{"compound": "orthorhombic IrAuZn2", "space_group": "Cmmm, orthorhombic", "method": "r²SCAN", "unscreened Drude plasma frequency ħω_p [eV]": 6.27, "minimum unscreened plasma energy over polarizations [eV]": 4.51, "lowest volume plasmon energy Ep [eV]": 17.09, "plasmonic quality factor −ε1/ε2 at 633 nm": 0.17, "solar absorptance αs (opaque) [%]": 39, "daylight transmission at 10 nm thickness [%]": 28}
{"compound": "tetragonal Sr2Rh4ZnGa3", "space_group": "P-4m2, tetragonal", "method": "r²SCAN", "second-order elastic constant C11 [GPa]": 159, "second-order elastic constant C12 [GPa]": 64.5, "second-order elastic constant C13 [GPa]": 88.0, "second-order elastic constant C33 [GPa]": 141, "second-order elastic constant C44 [GPa]": 39.3, "second-order elastic constant C66 [GPa]": 39.6}
{"compound": "tetragonal MgTaNi2", "space_group": "P4/mmm, tetragonal", "method": "r²SCAN", "B0 [GPa]": 127}
{"compound": "Ca5V3O12F", "space_group": "P63/m", "method": "r²SCAN", "energy offset between the first and second valence bands [eV]": 0.00}
{"compound": "cubic Eu2CrSnO6", "space_group": "Fm-3m, cubic", "method": "r²SCAN+U", "V/N [Å³ per atom]": 12.3}
{"compound": "tetragonal Zr2Ag", "space_group": "I4/mmm, tetragonal", "method": "r²SCAN", "number of 4d electrons per zirconium atom in filled states": 3.1, "occupied Zr 4d band center relative to the Fermi level [eV]": -1.63, "number of 4d electrons per silver atom in filled states": 9.7, "occupied Ag 4d band center relative to the Fermi level [eV]": -5.47}
{"compound": "monoclinic Tl3LaNp2Se6", "space_group": "C2/m, monoclinic", "method": "r²SCAN+rVV10", "effective DOS Nv (T = 300 K) [per cm³]": 4.5e+19, "VB1–VB2 splitting in the spin channel of the VBM [eV]": 0.01, "splitting between the highest spin-up and highest spin-down valence states [eV]": 0.71}
{"compound": "tetragonal NiCu6Au", "space_group": "P4/mmm, tetragonal", "method": "r²SCAN", "remark": "metallic, and in good metals electrons carry most of the heat", "bulk/shear modulus ratio": 2.85, "longitudinal elastic wave velocity (vl) [km s⁻¹]": 4.78, "vt [km s⁻¹]": 2.34, "Debye sound velocity vD [km s⁻¹]": 2.62, "Debye temperature θD [K]": 341, "glass limit of κ_lat [W/m-K]": 1.0}
{"compound": "α-YbPdSn", "method": "r²SCAN", "average Yb Bader charge [e]": 1.40, "average Pd Bader charge [e]": -1.15, "average Sn Bader charge [e]": -0.25}
{"compound": "Ce2Sc2Si2C", "space_group": "I4/mmm", "method": "r²SCAN", "minimum Sc–C interatomic distance [Å]": 2.23, "minimum Ce–C interatomic distance [Å]": 2.59, "minimum Sc–Si interatomic distance [Å]": 2.97}
{"compound": "monoclinic NiIr5Ga6", "space_group": "P2/m, monoclinic", "method": "r²SCAN", "ε′(633 nm)": -0.14, "imaginary part of the dielectric function at 633 nm": 14}
{"compound": "orthorhombic CsAlGeO4", "space_group": "Imm2, orthorhombic", "method": "r²SCAN", "effective mass of electrons [m_e]": 0.43}
{"compound": "orthorhombic MgNiSn", "space_group": "Pnma, orthorhombic", "method": "r²SCAN", "volume-normalised absorption cross-section of a small spherical particle in water over 400–700 nm [μm²/μm³]": 19, "volume-normalised absorption cross-section of a small spherical particle in water over 700–1350 nm [μm²/μm³]": 6.6}
{"compound": "orthorhombic KSO3Cl", "space_group": "Pnma, orthorhombic", "method": "r²SCAN", "S quadrupolar coupling magnitude [MHz]": 11.9, "highest NQR transition frequency for S [MHz]": 5.95, "principal EFG component Vzz at the Cl site [×10²¹ V/m²]": 28.9, "Cl quadrupolar asymmetry parameter ηQ": 0.02, "Cl quadrupolar coupling magnitude [MHz]": 57.1, "highest NQR transition frequency for Cl [MHz]": 28.6}
{"compound": "Sc2Pt2Si3", "space_group": "Cmcm", "method": "r²SCAN", "Sc 3d partial density of states at the Fermi level per eV per Sc atom": 0.59, "Pt 5d partial density of states at the Fermi level per eV per Pt atom": 0.26, "Si 3p partial density of states at the Fermi level per eV per Si atom": 0.21}
{"compound": "tetragonal Co4PdPt4", "space_group": "I4/mmm, tetragonal", "method": "r²SCAN", "V/N [Å³ per atom]": 13.5}